Ba2OTe in C2/m, neutral V_Te, biaxially strained by +0.75% in the (11-20) plane (ordered-cell indices), supercell of 36 atoms; DFT (PBE) (remark: doubtful: the moment doesn't fit the electron count, so bands are partly filled on this k-mesh); net spin magnetic moment per cell 1.017 μB; maximum local spin moment 0.016 μB
AlPS3, atomically thin sheet; RPBE; WF 4.4 eV
ordered In0.5Al0.5N in P3m1, (11-20) slab, film 8.3 angstroms in thickness; DFT (PBEsol); ionization potential 5.4 eV
Fe3PtPd2 in P4/mmm; PET-OMat-S (machine-learned potential); single-crystal elastic constant C44 101.1 GPa; ν_H 0.280; polycrystalline P-wave velocity 4.763 km/s; polycrystalline shear wave velocity 2.634 km/s; Debye temperature (elastic) 363.8 K